Simulation summary

crystal & symmetry & functional & result \\
\hline
YLu3S4Te2 & C2 & PET-OMat-S (machine-learned potential) & isotropic shear modulus μ (Hill approximation) 24.79 GPa; Young's modulus (Voigt–Reuss–Hill average) 63.26 GPa; maximum zone-centre vibrational frequency of the computational cell 317.4 cm⁻¹; mixing energy relative to Lu$_{2}$S$_{2}$Te and Y$_{2}$S$_{2}$Te in the Immm structure 1.254 meV/atom; ν (Hill average) 0.276; longitudinal sound velocity v$_{l}$ (polycrystalline) 3.740 km s⁻¹ \\
AlIn$_{3}$O$_{4}$ & Amm2 & r²SCAN & isotropic shear modulus μ (Hill approximation) 29.30 GPa; Young's modulus (Voigt–Reuss–Hill average) 80.08 GPa; mixing energy relative to InO and AlO in the I4/mmm structure -20.50 meV/atom; ν (Hill average) 0.367; longitudinal sound velocity v$_{l}$ (polycrystalline) 5.084 km s⁻¹; aggregate shear-wave velocity V$_{S}$ 2.333 km s⁻¹ \\